1. ThPd5 [Cmmm]: r²SCAN volume per atom 17 Å³ per atom